Computed values

β-N4Si3, Zr_Si defect, charge -1, spin 1/2, about Cs symmetry, nucleus: Si with 4 N at 1.67 to 1.76 Å, 2.93 Å from the atom with the most spin, mean of 2 alike by DD-PBE0 on HSE06 geometries (remark: the isotropic part lacks core polarization) → isotropic ²⁹Si hyperfine coupling a -1.24 MHz, axial ²⁹Si hyperfine coupling b (A∥ = a + 2b) -3.98 MHz
fragmentation Ta(HI)(NH)I2(a) → Ta(NH)I2(a) + HI(a) on (10-11)-oriented ε-TaN with nitrogen termination by rev-vdW-DF2 (remark: this method puts whole depositions too far uphill) → reaction energy (each species adsorbed separately) -0.91 eV
In-doped wurtzite AlN with In on 25% of cation sites, confined to alternate (0001) planes, stress-free, Al36In12N48 cell, lowest unconstrained path found for polarization reversal in 48 formula units by HSE06 on r²SCAN+rVV10 geometries → computed band gap (at the transition state) 3.1 eV
a free-standing (101) film of 8 cation layers cut from polar orthorhombic (Pca21) Hf0.5Zr0.5O2, polar axis c, Hf and Zr in alternate planes, with 4 H2O taken up on each face per 37 Å² cell by r²SCAN on r²SCAN+rVV10 geometries (remark: not checked against measurements; it may have no barrier to the lower form; some molecules are loosely bound and turn easily; sensitive to the arrangement of H; only metastable) → vacuum level at the polarization's positive face minus that at its negative face -2.25 eV